At the r2SCAN meta-GGA level, Hf on La's site next to Si on La's site in hexagonal La2O3 in P-3m1 (charge +2, at a 4-fold site of O, C1 but nearly Cs symmetry, local vibrational mode: the 4th highest of 4 found about its light atoms) shows a fractional contribution to the mode's kinetic energy from the larger contributor of 2 oxygen atoms 1.66 Å from the defect's silicon of 0.32, a fractional contribution to the mode's kinetic energy from the smaller contributor of 2 oxygen atoms 1.66 Å from the defect's silicon of 0.31, a kinetic energy distribution (KED) fraction for the Si atom in the defect of 0.21, a mode kinetic energy fraction on O at 1.64 Å from the defect's Si of 0.12 and a polar angle θ of the displacement relative to c (defect Si) of 36 degrees.
According to r2SCAN meta-GGA, the O_Se–Vac_W complex in 2H-tungsten(IV) selenide (2H polytype, at the measured lattice, charge -1, Cs symmetry, local vibrational mode: the 4th highest of 4, mostly of atoms other than the defect's O, in a phonon gap) (remark: the ground state's spin is unsure) has a fraction of the mode's kinetic energy on a W atom 1.95 Å from the defect's O atom of 0.23, a fraction of the mode's kinetic energy on a W atom 1.96 Å from the defect's O atom of 0.22, a mode kinetic energy fraction on the larger contributor of 2 nearby Se atoms of 0.10 and a fraction of the mode's kinetic energy on a nearby Se atom (smaller contribution of 2 such atoms) of 0.08.